At the r2SCAN level, CuPtSe₃ in C2/m, monoclinic shows a Cu 3d electron count per atom (filled states) of 9.6, a Cu 3d-band center vs. EF (occupied states) of -2.52 eV, a Pt 5d electron count per atom (filled states) of 8.4, a Pt 5d-band center vs. EF (occupied states) of -4.13 eV, a Se 4p electron count per atom (filled states) of 4.4 and a Se 4p-band center vs. EF (occupied states) of -3.43 eV.